First-principles data

Formula & Symmetry & Theory & Mean Bader basin volume (Ca) [Å³] & Mean Bader basin volume (Cu) [Å³] & Mean Bader basin volume (N) [Å³] \\
\hline
CaCuN & P4$_{2}$/mmc, #131 & DFT (r2SCAN) & 12.8 & 17.6 & 15.0 \\